Computed values

Within PBE, LaAsTe (P4/nmm) is found to have a D_calc of 6.60 g/cm^3, a crystal binding energy relative to isolated atoms of 4.44 eV/atom and a density of states at the Fermi level of 0.35 per eV per atom.

BaAcMnFeO6 (No. 216) was studied in r2SCAN, where its D_calc equals 7.75 g/cm^3, its formation energy with respect to competing phases equals 6 meV per atom and its crystal binding energy relative to isolated atoms equals 5.75 eV/atom.